Simulation summary

| formula | symmetry | system | functional | remark | result |
|---|---|---|---|---|---|
| As1 Bi3 Se2 | C2/c | (010)-oriented surface, 20.7 Å film | GGA-PBEsol | - | surface energy 0.39 J/m² |
| Sr2La6Li3Mg | I4mm | - | PET-OMat-S (machine-learned potential) | - | bulk modulus 21 GPa |
| Te3 Zr1 | - | neutral Te vacancy defect (next to 4 Zr) in a sheet, 32-atom cell, Te-rich | r2SCAN+SOC | doubtful: it includes the strain energy of another functional's geometry | formation energy 1.83 eV |
| In3 Mg3 Pd2 Ru1 | P6̄2m | - | GGA-PBEsol | - | bulk modulus 94 GPa |
| Sc5Ag4In | P4/mmm | (110) surface, 4.8 Å film | HSEsol | - | density of states within about 0.2 eV of the Fermi level 0.758 states/eV per atom |
| Ca1 In1 Mg1 Sc1 | F4̄3m | Y atom occupying a Sc lattice site, 1 in 8 | GGA-PBEsol | - | substitution energy -0.20 eV |
| MoSi2-type Au₂Al | I4/mmm | Mo atom occupying an Al lattice site, 1 in 9 | HSE | doubtful | net spin moment of the cell 1.373 μB |
| Ti3CuZn2 | P4/mmm | - | HSE03 | - | calculated band gap 0.00 eV |
| Zr3InCN | P-3m1 | neutral Zr vacancy (next to 3 C), 36-atom cell | HSE | - | density of states within about 0.4 eV of the Fermi level 0.356 states/eV per atom |
| YMn2GeSi | - | (100) film, about 8 Å thick | AM05 | - | density of states within about 0.2 eV of the Fermi level 0.702 states/eV per atom; spin polarisation near the Fermi level -20.74 %; largest spin moment on one atom 2.889 μB |
| ordered Ba₀.₅Sr₀.₅Au₂AlSn | Imma | - | MACE-MPA-0 (machine-learned potential) | - | formation energy -0.62 eV per atom |
| Al1 Ba1 Ga1 | P4/nmm | (100)-oriented surface, 6.7 Å film | rSCAN | - | work function 3.02 eV |